DFT results

* (110)-oriented RuRhZnSn surface (F-43m), thickness t = 8.7 Å: PBEsol E_surf 1.80 J/m^2
* (11-20)-oriented Zr2Zn2GaAl surface (P-6m2), thickness t = 4.3 Å: PBEsol E_surf 1.69 J/m^2
* (11-20)-oriented ordered Ba0.75Ca0.25 surface (P-6m2), thickness t = 8.4 Å: WC (remark: doubtful: it includes the strain energy of another functional's geometry) E_surf 0.41 J/m^2
* (10-11)-oriented Ti2SnO6 surface (P-31m), thickness t = 12.4 Å: optPBE-vdW (remark: doubtful: it includes the strain energy of another functional's geometry) E_surf 0.95 J/m^2
* InAl2As3 (Cmc21), (100) surface, 12.3 Å film: WC (remark: doubtful: it includes the strain energy of another functional's geometry) E_surf 0.73 J/m^2
* BaCaZnAs2 (Cmc21), (110) surface, 8.4 Å film: PET-OMat-S (machine-learned potential) E_surf 0.69 J/m^2
* (10-11)-oriented MoNi2 surface (P6/mmm), thickness t = 10.2 Å: GAM (remark: doubtful: it includes the strain energy of another functional's geometry) E_surf 2.70 J/m^2
* (001)-oriented NbPtGe surface (Pnma), thickness t = 15.0 Å: HSE06 (remark: doubtful: it includes the strain energy of another functional's geometry) E_surf 2.00 J/m^2
* WTi3Mo2C6 (C2/m), (100) surface, 9.2 Å film: r2SCAN E_surf 3.12 J/m^2
* (11-20)-oriented 4H hexagonal Ag surface, thickness t = 7.2 Å: SCC-DFTB (tight binding) E_surf 1.24 J/m^2; vs experiment: Ag (Fm-3m): mean surface energy 1.14 J/m² (crystal-vapor)
* (100)-oriented Ca2ZnN2 surface (I4/mmm), thickness t = 5.3 Å: SevenNet-l3i5 (machine-learned potential) E_surf 1.09 J/m^2
* (101)-oriented scheelite-type ScVO4 surface, thickness t = 8.8 Å: HSE06 E_surf 0.76 J/m^2
* (100)-oriented TiGeO4 surface (C2/m), thickness t = 14.0 Å: r2SCAN+D3(BJ) E_surf 1.48 J/m^2
* (010)-oriented ZrNb2C3 surface (Immm), thickness t = 6.8 Å: PBEsol E_surf 1.65 J/m^2
* V8Mo4Cr (C2/m), (110) surface, 7.6 Å film: HSE03 (remark: doubtful: it includes the strain energy of another functional's geometry) E_surf 3.15 J/m^2
* (11-20)-oriented BaAg2 surface (P6/mmm), thickness t = 9.6 Å: optB88-vdW (remark: doubtful: it includes the strain energy of another functional's geometry) E_surf 0.73 J/m^2